- a (10-12) grain boundary in Ru with O in hole 1 and C for its roomy atom: r2SCAN (our DFT code, on a learned potential's structure) grain boundary specific resistivity 1.144 fΩ m²
- (101̄1) grain boundary in Ru with interstitial C at site 1: r2SCAN (CP2K, on a learned potential's structure, mesh ang: 28, transmission mesh ang: 130) grain boundary specific resistivity 0.626 fΩ m²
- Σ3(111) GB in Cu with interstitial O at site 1 in a 3× supercell: r2SCAN (our DFT code, on a learned potential's structure, mesh ang: 28, transmission mesh ang: 130) grain boundary specific resistivity 1.488 fΩ m²
- Ru (101̄3) grain boundary with S at interstitial site 1 and O at interstitial site 3: r2SCAN (our DFT code, on a learned potential's structure) grain boundary specific resistivity 0.696 fΩ m²
- Mo Σ5(310) grain boundary: r2SCAN (CP2K, on a learned potential's structure, mesh ang: 28, transmission mesh ang: 130) grain boundary specific resistivity 0.629 fΩ m²
- W Σ3(111) GB + Cl (interstitial, site 1): r2SCAN (our DFT code, on a learned potential's structure) grain boundary specific resistivity 1.736 fΩ m²
- Σ27(115) grain boundary in Cu with S at interstitial site 1 and substitutional C at the loose site: r2SCAN (CP2K, on a learned potential's structure, mesh ang: 28, transmission mesh ang: 130) grain boundary specific resistivity 0.915 fΩ m²
- (213̄0) grain boundary in Ru with interstitial S at site 1: r2SCAN (CP2K, on a learned potential's structure, mesh ang: 28, transmission mesh ang: 130) grain boundary specific resistivity 0.877 fΩ m²
- a Σ5(310) grain boundary in Ir with B in hole 1 and C in hole 2: LDA (CP2K, on a learned potential's structure, grid ry: 600, mesh ang: 28, transmission mesh ang: 130) grain boundary specific resistivity 0.805 fΩ m²
- a (10-12) grain boundary in Ru with O in hole 1: r2SCAN (CP2K, on a learned potential's structure, mesh ang: 28, transmission mesh ang: 130) grain boundary specific resistivity 0.73 fΩ m²
- a Σ9(114) grain boundary in Cu with its roomy atom taken out: r2SCAN (our DFT code, on a learned potential's structure, mesh ang: 28, transmission mesh ang: 130) grain boundary specific resistivity 0.285 fΩ m²
- a Σ27(115) grain boundary in Rh with Si for its tight atom: r2SCAN (CP2K, on a learned potential's structure, mesh ang: 28, transmission mesh ang: 130) grain boundary specific resistivity 0.606 fΩ m²
- Σ = 13 (510) copper grain boundary with C in place of the tightly packed Cu atom: r2SCAN (CP2K, on a learned potential's structure, mesh ang: 28, transmission mesh ang: 130) grain boundary specific resistivity 0.383 fΩ m²
- S-doped Mo Σ9(114) grain boundary (S replacing Mo at the open site): LDA (SIESTA, on a learned potential's structure, basis: double-ζ polarised, mesh ang: 28, transmission mesh ang: 130) grain boundary specific resistivity 0.899 fΩ m²
- Σ3(112) grain boundary in Mo with O at interstitial site 1 and C at interstitial site 2, in a 2-fold supercell: LDA (CP2K, on a learned potential's structure, grid ry: 600, mesh ang: 28, transmission mesh ang: 130) grain boundary specific resistivity 1.280 fΩ m²
- a (10-13) grain boundary in Ru, second form: LDA (CP2K, unrelaxed, basis: double-ζ polarised, f shell: True, mesh ang: 28, transmission mesh ang: 260) grain boundary specific resistivity 0.512 fΩ m²
- Σ19(331) boundary in rhodium with nitrogen occupying interstitial position 1: LDA (CP2K, on a learned potential's structure) grain boundary specific resistivity 0.687 fΩ m²
- Σ3(111) GB in Mo with interstitial C at site 3 in a 2× supercell: r2SCAN (CP2K, on a learned potential's structure, mesh ang: 28, transmission mesh ang: 130) grain boundary specific resistivity 0.888 fΩ m²
- Mo Σ5(310) GB (3× cell) with C_i (site 1) + S_Mo (loose site) + S_Mo (tight site): r2SCAN (our DFT code, on a learned potential's structure, mesh ang: 32, transmission mesh ang: 180) grain boundary specific resistivity 1.133 fΩ m²
- Σ27(115) CSL boundary in copper with an interstitial S atom in void 1: LDA (CP2K, on a learned potential's structure, grid ry: 600, mesh ang: 28, transmission mesh ang: 130) grain boundary specific resistivity 0.608 fΩ m²
- a Σ17(530) grain boundary in Mo with O in hole 1: r2SCAN (CP2K, on a learned potential's structure, transmission mesh ang: 130) grain boundary specific resistivity 0.952 fΩ m²
- O-doped Rh Σ5(310) GB (interstitial site 1): r2SCAN (CP2K, on a learned potential's structure, mesh ang: 28, transmission mesh ang: 130) grain boundary specific resistivity 0.46 fΩ m²
- Σ3 (110) twist boundary in tungsten with oxygen replacing the host atom at the compressed site: r2SCAN (our DFT code, on a learned potential's structure, cutoff ev: 500, lead ang: 28, mesh ang: 40, transmission mesh ang: 130) grain boundary specific resistivity 1.773 fΩ m²
- Ru (101̄4) GB with O segregated to interstice 1, C to the expanded substitutional site and S to the compressed substitutional site: LDA (SIESTA, on a learned potential's structure, single-ζ) grain boundary specific resistivity 0.896 fΩ m²